Simulation summary

ωB97X-D3(BJ) run on gas-phase reaction Mo(N(CH3)2)4 + Si(NH2)4 → Mo(NHSi(NH2)3)(N(CH3)2)3 + HN(CH3)2, second reactant: a molecular model of an amino group; surface modeled: silicon nitride finished: Mo–N interatomic distance for the bond that reacts in the first reactant = 1.93 Å, Mayer bond order of the reacting Mo-N bond in the first reactant = 0.96, atomic charge of Mo in the first reactant from Hirshfeld population analysis = 0.64 e, H–N interatomic distance for the bond undergoing reaction in the second reactant = 1.01 Å, second-reactant Mayer bond order for the H–N bond that undergoes reaction = 0.95